Simulation summary

When the reaction O-[C3H9Si]* + GaCl3 → O-GaCl2* + [C3H9Si]Cl at a full inhibitor layer of (dimethylamino)trimethylsilane (bound by SiMe3(NMe2) + H* → SiC3H9* + C2H7N; 2.8 per nm²) on amorphous SiO$_{2}$ with 4.1×10¹⁴ OH/cm² (lateral cell area 1.45 nm², under 10 Pa of gas) is calculated with transition-state theory on r2SCAN+rVV10 (remark: not checked against measurements; one patch of a glass that a learned potential made; the slab has a lower form; with estimated vibrations), the log10 of the net rate per site in s⁻¹, ignoring competing reactions (150 °C) is -11.0, the log10 of the net rate per site in s⁻¹, ignoring competing reactions (250 °C) is -9.1 and the log10 of the net rate per site in s⁻¹, ignoring competing reactions (350 °C) is -7.8.
When the reaction [C6H13S]* + Ru(tmm)(CO)3 → [C6H13S]Ru(tmm)(CO)2* + CO (Ru(tmm)(CO)3 = tricarbonyl(trimethylenemethane)ruthenium) at a full inhibitor layer of hexanethiol (bound by HexSH → C6H13S* + ½ H2; 6.1 per nm²), less one molecule per cell, on clean Cu(111) (lateral cell area 1.48 nm², under 10 Pa of gas) is calculated with transition-state theory on optB88-vdW//r2SCAN+rVV10 (remark: not checked against measurements; a structure isn't fully relaxed; from a constrained structure, not a true saddle; with estimated vibrations), the log10 of the rate constant of the reaction from the adsorbed state in s⁻¹ (250 °C) is -21.0 and the log10 of the reaction probability per collision (250 °C) is -32.4.
When the reaction O-H* + HfCpCl3 → O-HfCl3* + CpH (HfCpCl3 = trichloro(cyclopentadienyl)hafnium) at a full inhibitor layer of butanethiol (bound by BuSH + OH* → C4H9S* + H2O; 3.3 per nm²) on amorphous HfO2 with 6.7 OH per nm² (1.19 nm² cell) is calculated with optB88-vdW//r2SCAN+rVV10 (remark: not checked against measurements; a surface atom is drawn up, over an unknown barrier; one patch of a glass that a learned potential made), the reaction energy (from the separated reactants to the adsorbed products) is -0.04 eV.
We ran optB88-vdW//r2SCAN+rVV10 on the reaction [C4H9S]* + HfCp2Cl2 → Cl* + [C4H9S]Hf(C5H5)2Cl (HfCp2Cl2 = dichlorobis(cyclopentadienyl)hafnium) at a full inhibitor layer of butanethiol (bound by BuSH → C4H9S* + ½ H2; 6.1 per nm²) on bare W(110) (1.48 nm² cell) (remark: not checked against measurements; an inhibitor lifts off the surface, over an unknown barrier; from a constrained structure, not a true saddle) and found that its transition-state energy (relative to the separated reactants) is 5.56 eV and its activation barrier (from the adsorbed state) is 6.08 eV.
When H2 adsorbed on TiN(111) covered by a full O layer sitting where the next N layer would be, one-third H-terminated, with the O-MoOF$_{3}$* formed by O-H* + MoOF$_{4}$ → O-MoOF$_{3}$* + HF (0.93 nm² supercell) is calculated with RPBE//r2SCAN+rVV10 (remark: not checked against measurements), the molecular adsorption energy (negative if bound) is -0.02 eV.
We ran optB88-vdW//r2SCAN+rVV10 on the reaction Ru(tmm)(CO)3 → C7H5O3Ru* + H* (by C-H scission; Ru(tmm)(CO)3 = tricarbonyl(trimethylenemethane)ruthenium) on (0001) surface of ruthenium with all fcc hollow sites occupied by hydrogen atoms (1.01 nm² supercell) (remark: r2SCAN+rVV10 missed its lab check on barriers) and found that its activation barrier (from the adsorbed state) is 2.07 eV and its transition-state energy (relative to the separated reactants) is 1.50 eV.
When MoCl5 adsorbed on a full inhibitor layer of FC6H4NH2 (bound by FC6H4NH2 + OH* → C6H5NF* + H2O; 3.6 per nm²) on amorphous Al$_{2}$O$_{3}$ with 7.2×10¹⁴ OH/cm² (lateral cell area 1.11 nm², under 10 Pa of gas) is calculated with transition-state theory on r2SCAN+rVV10 (remark: not checked against measurements; one patch of a glass that a learned potential made; the adsorbed precursor is ionized, so this holds only at about one per cell; the slab has a lower form; with estimated vibrations), the log10 of the equilibrium fractional coverage by the intact molecule, ignoring reactions (400 °C) is -4.6.
We ran transition-state theory on r2SCAN+rVV10 on the reaction [C4H9S]* + Ru(tmm)(CO)3 → [C4H9S]Ru(tmm)(CO)2* + CO (Ru(tmm)(CO)3 = tricarbonyl(trimethylenemethane)ruthenium) at a full inhibitor layer of butanethiol (bound by BuSH + NH2* → C4H9S* + NH3; 3.4 per nm²) on Si(100)-(2×1) surface with one NH$_{2}$ and one H per dimer and all NH$_{2}$ groups aligned on one side of the row (lateral cell area 1.18 nm², under 10 Pa of gas) (remark: not checked against measurements; a spectator ligand has slipped on or left its metal; an unconfirmed saddle; with estimated vibrations) and found that its log10 of the net rate per site in s⁻¹, ignoring competing reactions (150 °C) is -21.0, its log10 of the net rate per site in s⁻¹, ignoring competing reactions (250 °C) is -17.0 and its log10 of the net rate per site in s⁻¹, ignoring competing reactions (350 °C) is -14.2.
When the reaction Hf(NMe2)4 → C8H23HfN4* + H* (by C-H scission, on the surface's metal atoms; Hf(NMe2)4 = tetrakis(dimethylamido)hafnium) at a full inhibitor layer of aniline (bound by aniline → C6H6N* + ½ H2; 3.9 per nm²) on bare cubic TaN(100), distorted (1.54 nm² supercell) is calculated with rev-vdW-DF2//r2SCAN+rVV10 (remark: not checked against measurements; a product has no bond to the surface, and might desorb; its electronic state is in doubt; the ideal slab's distortion is peculiar to this cell), the reaction energy (from the separated reactants to the adsorbed products) is -0.09 eV.